Crystal  Symmetry  Case  Functional  Remark  Result
SnCdZn6Se8  P-42m  -  PET-OMat-S (machine-learned potential)  -  mean atomic volume 26 Å3/atom
CaWSeO3  P1  -  PBEsol  -  CBM effective mass 2.22 m_e
scheelite VScO4  -  under biaxial strain of +1.5% in the (001) plane  r2SCAN  -  ε_zz (z normal to the (001) plane) -1.359 %
27R-SiC  R3m  under biaxial strain of +0.8% in the (0001) plane  GFN1-xTB (tight binding)  -  E_strain 2.190 meV per atom; average in-plane stress (σ_xx + σ_yy)/2 (tensile > 0) 3.827 GPa
Ca2NaAsO  P4/mmm  -  SOGGA  -  formation energy per atom -1.6 eV per atom
GaAlIn4P4Sb2  P1  -  PBEsol  -  formation energy per atom -0.2 eV per atom
Al2GaCo3  P4/mmm  -  MACE-MPA-0 (machine-learned potential)  -  lowest zone-centre optic mode frequency (negative when imaginary) 139.4 cm⁻¹
Cu2RhSc  P4/mmm  -  r2SCAN  -  lowest zone-centre optic mode frequency (negative when imaginary) 152.5 cm⁻¹
AgNaSe  F-43m  -  HSE06  -  mean atomic volume 23 Å3/atom
F  R-3m  at 2 GPa  SevenNet-l3i5+D3(BJ) (machine-learned potential)  doubtful: it relaxed to a cell whose proportions differ from the given one's by over 8%  mean atomic volume 11 Å3/atom
InGa2BP4  Pm  -  PBEsol  -  mean atomic volume 19 Å3/atom
ordered In0.2Ga0.8Sb  Imm2  -  optB88-vdW  -  calculated bandgap energy 0.0 eV
In2AgZr  P4/mmm  -  HSE06  doubtful: it includes the strain energy of another functional's geometry  formation energy per atom -0.3 eV per atom
SnIn2MgO6  P-3m1  -  r2SCAN+D3(BJ)  -  formation energy per atom -1.9 eV per atom
Sc3InN4  I4/mmm  -  PBEsol on HSE06 bands with spin–orbit coupling  -  300 K electron mobility averaged over x, y and z 389.7 cm²/(V s); ab-plane electron mobility μ_e at T = 300 K 546.0 cm²/(V s); 300 K electron mobility along the crystallographic c-axis 77.10 cm²/(V s); one-third of the trace of the hole mobility tensor at 300 K 151.6 cm²/(V s); basal-plane μ_p at 300 K 226.7 cm²/(V s); hole mobility μ_h along [001] at 300 K 1.381 cm²/(V s)
CsInBr2  C2/c  -  HSE06  -  calculated minimum direct band gap 3.011 eV
ordered GdCuGe0.5Sn0.5  P-6m2  -  SevenNet-l3i5 (machine-learned potential)  without LO-TO splitting  ω_max(Γ) 221 cm⁻¹
Sc3C2  P-3m1  at 5 GPa  r2SCAN+rVV10  -  electronic density of states near the Fermi level (within about 0.2 eV) 0.529 states/eV per atom
V2ZrN3  R32  -  PBEsol  without LO-TO splitting  ω_max(Γ) 704 cm⁻¹
Al2GaBN4  I-42m  at 3 GPa  HSE06+BSE  -  RI at 589 nm (incl. excitons) 2.287
Au5V  P4/mmm  -  PBEsol  not the ground state; doubtful  mean atomic volume 16 Å3/atom
BaMn2PAs  I4mm  -  LDA  -  electronic density of states near the Fermi level (within about 0.2 eV) 0.680 states/eV per atom; spin polarisation near the Fermi level -29.70 %; largest atomic spin magnetic moment 1.419 μ_B
TiVCN  R3m  at 2.5 GPa  r2SCAN+rVV10  -  electronic density of states near the Fermi level (within about 0.2 eV) 0.405 states/eV per atom; mean Fermi speed 4.439 10⁵ m/s
IrGe2  I4/mcm  -  PBEsol  without LO-TO splitting  ω_max(Γ) 264 cm⁻¹